Computed values

crystal & symmetry & case & functional & remark & result & experimental value \\
\hline
Cu$_{2}$Co & #12 & - & DFT-PBEsol & - & near-Fermi-level density of states (DOS, window half-width ≈ 0.2 eV) 0.982 states/eV per atom; spin polarization near E$_{F}$ -67.08 %; largest local magnetic moment (spin contribution) 1.645 μB & - \\
ordered Na$_{0.5}$Li$_{0.5}$Te & #194 & - & DFT (LDA) & - & near-Fermi-level density of states (DOS, window half-width ≈ 0.2 eV) 0.151 states/eV per atom & - \\
ZnSiN2 & P-6m2 & - & DFT (LDA) & - & near-Fermi-level density of states (DOS, window half-width ≈ 0.2 eV) 0.272 states/eV per atom; average v$_{F}$ 5.080 10⁵ m/s & - \\
MoNbHf$_{2}$C$_{4}$ & #160 & - & DFT-PBE & - & near-Fermi-level density of states (DOS, window half-width ≈ 0.2 eV) 0.325 states/eV per atom & - \\
ordered HgS$_{0.2}$Te$_{0.8}$ & #160 & - & DFT-r2SCAN & - & near-Fermi-level density of states (DOS, window half-width ≈ 0.2 eV) 0.049 states/eV per atom & - \\
C15 Al$_{2}$Ca & #227 & - & WC & - & near-Fermi-level density of states (DOS, window half-width ≈ 0.2 eV) 0.454 states/eV per atom & - \\
VGeSi & #107 & - & DFT-PBE & - & near-Fermi-level density of states (DOS, window half-width ≈ 0.2 eV) 0.415 states/eV per atom & - \\
VWN2 & Pmm2 & -2.4% uniaxial strain along [001] & DFT-PBE & - & near-Fermi-level density of states (DOS, window half-width ≈ 0.2 eV) 0.480 states/eV per atom; average v$_{F}$ 3.956 10⁵ m/s; energy difference ΔE with respect to the unstrained lattice 10.47 meV atom⁻¹; applied uniaxial stress (σ > 0 for tension) -14.60 GPa & - \\
FeTe & #194 & - & DFT-PBE & not the ground state & near-Fermi-level density of states (DOS, window half-width ≈ 0.2 eV) 1.999 states/eV per atom & - \\
NbTa$_{2}$P$_{3}$ & #187 & - & DFT (LDA) & - & near-Fermi-level density of states (DOS, window half-width ≈ 0.2 eV) 0.179 states/eV per atom & - \\
ordered In$_{0.5}$Ga$_{1.5}$NSb & #160 & - & DFT (LDA) & - & near-Fermi-level density of states (DOS, window half-width ≈ 0.2 eV) 0.208 states/eV per atom & - \\
HfMoC$_{2}$ & #164 & in the unit cell of MoCrC$_{2}$ & DFT (LDA) & - & near-Fermi-level density of states (DOS, window half-width ≈ 0.2 eV) 0.602 states/eV per atom; average v$_{F}$ 3.587 10⁵ m/s & - \\
NiAs-type SnPt & #194 & - & DFT-PBE & - & near-Fermi-level density of states (DOS, window half-width ≈ 0.2 eV) 0.392 states/eV per atom; average v$_{F}$ 9.238 10⁵ m/s & - \\
TaWSe$_{2}$Te$_{2}$ & #187 & under uniaxial strain of +1.6% in the [1$\bar{1}$00] direction & vdW-DF-C09 & - & near-Fermi-level density of states (DOS, window half-width ≈ 0.2 eV) 0.547 states/eV per atom & - \\
TaHf$_{3}$S$_{6}$Se$_{2}$ & - & freestanding sheet & PBE+rVV10L & - & near-Fermi-level density of states (DOS, window half-width ≈ 0.2 eV) 0.287 states/eV per atom & - \\
Ni3Fe & Pmmn & +3% biaxial strain in the (001) plane, other dimensions held & DFT-PBE & - & near-Fermi-level density of states (DOS, window half-width ≈ 0.2 eV) 0.978 states/eV per atom; spin polarization near E$_{F}$ -66.71 %; largest local magnetic moment (spin contribution) 2.887 μB; mean in-plane stress σ$_{∥}$ (positive = tensile) 11.27 GPa & unstrained Fe0.25Ni0.75 (Pm-3m): ordered moment 3.1 μB (single crystal, for Fe, 300 K, atomically ordered, neutron scattering) \\